Simulation summary

- Si2ON2 [Cmc21], rhenium-for-silicon substitution (Re_{Si}): DD-RSH-CAM spectral width of the emission at T = 300 K (e⁻ capture, initial q = +1) 0.73 eV
- Al-terminated CsCl-type RuAl(100) with 16.1 O atoms per nm², deposited at random and annealed, mean value from 2 model surfaces, 142 Å² per periodic surface cell: r²SCAN (remark: not checked against measurements; a wider cell would probably scatter more) share of surface-reflected electrons that conserve k∥ 0.43, proportion of electrons scattered into another band on reflection 0.27
- aqueous half-reaction [Sn(HPO4)(OH)4(H2O)]²⁻ + 2 H⁺ + 2 e⁻ ⇌ [Sn(HPO4)(OH)2]²⁻ + 3 H2O, ligand, in any protonation state: phosphate: LC-ωPBE-D3(BJ)/SMD//B3LYP-D4 with no outer waters (remark: the same calculation in ωB97M-V/SMD missed its lab check; the method's mean absolute error on like measurements is 0.44 V) standard reduction potential E° versus the standard hydrogen electrode 0.10 V
- amorphous InGaZnO4 of low density (4.75 g/cm³), interstitial H (charge 0; as H on metal; nearest metals Zn at 1.7 Å, Ga at 2.0 Å, Zn at 3.3 Å, Zn at 3.7 Å and In at 3.7 Å): LAK on r2SCAN geometries (remark: not checked against measurements; a learned potential made the glass; the structure isn't a minimum in HSE06; this form is never the stable one in HSE06) root-mean-square width of the entire electron spin resonance spectrum arising from indium, gallium and hydrogen hyperfine interactions 14.4 mT, root-mean-square width of the entire electron spin resonance spectrum arising from indium, gallium and hydrogen hyperfine interactions (neglecting the nucleus that broadens it most) 11.5 mT, spin participation ratio (as a fraction of a cell of about 170 atoms) 0.041
- AlN(0001), with three F for every four top Al atoms, etch step *AlF2 + HF(g) → *AlF2-F + H (on 1 N) (HF splitting its H-F bond), cell area 1.00 nm²: r2SCAN+rVV10 (remark: the polar slab has an unscreened field; charges from the smooth valence density) q_Bader(TS) summed over the atoms from the gas -0.14 e
- α-Si3N4 [P31c], interstitial As: HSE06 (remark: a lower state may be missing; the host's gap may be too narrow; this method missed its lab check) (0/1-) charge transition level above the VBM 3.41 eV, (0/1-) charge transition level below the CBM 2.73 eV
- hydroxylated α-cristobalite SiO2(101) (single silanols, 4.9 OH/nm²), band of the O-H stretch of hydrogen-bonded OH bonded to Si (the lower in wavenumber of 2 such; one mode per cell) at the reacting site after the step O-SiH2I* + H2O → O-SiH2(OH)* + HI (earlier: SiH2I2 binds at O-H and loses I as HI), 1.6 nm² surface cell: PBEsol (remark: not checked against measurements; the product may have lower forms) IR intensity per cell with the field normal to the surface 180 km/mol
- single Pd adatom on free-standing pristine monolayer 1H-WSe2 under 2% biaxial tensile strain: RPBE on r2SCAN+rVV10 geometries (remark: the same calculation in r2SCAN+rVV10 missed its lab check) E_ads at the most favorable site, referenced to the isolated atom, positive for binding 1.30 eV, ΔE_TS for atom permeation, referenced to the gas-phase atom 1.67 eV